* reaction CH3C(CH3)CHC(CH3)CH3* → Hdmpd* + H* on Ru(10-11), Hdmpd: 2,4-dimethyl-1,3-pentadiene: harmonic transition-state theory on optB88-vdW//rev-vdW-DF2 (remark: the same calculation in rev-vdW-DF2 missed its lab check on barriers) log10 of the rate constant of the forward reaction in s⁻¹ at 200 °C 12.6, log10 of the rate constant of the forward reaction in s⁻¹ at 300 °C 12.8, log10 of the rate constant of the forward reaction in s⁻¹ at 400 °C 12.9, log₁₀(k_−1/s⁻¹), reverse step, per site with θ = 1 for each reacting adsorbate, T = 300 °C 5.4